First-principles data

Task: estimate the vdW-DF2 result for tetragonal Cs₂RuClBr₅ (space group I4mm).
Answer: density of states within about 0.2 eV of the Fermi level 0.740 states/eV per atom, spin polarisation near the Fermi level -99.97 % and largest spin moment on one atom 1.408 μB

Task: estimate the r²SCAN result for orthorhombic Ge₂Sn₄SiC (space group Amm2).
Answer: density of states within about 0.2 eV of the Fermi level 0.154 states/eV per atom

Task: estimate the GGA-PBEsol result for Ta2Se3 (space group P21/m) (+1.2% biaxial strain in the (100) plane).
Answer: density of states within about 0.2 eV of the Fermi level 0.410 states/eV per atom, energy relative to the unstrained cell 3.199 meV/atom and mean in-plane stress, positive in tension 2.134 GPa

Q: What does GGA-PBEsol give for cubic Pd₄SnBi (space group F4̄3m)?
A: The density of states within about 0.2 eV of the Fermi level is 1.077 states/eV per atom, the elastic constant C11 is 129.9 GPa, the elastic constant C12 is 143.1 GPa and the elastic constant C44 is 3.85 GPa.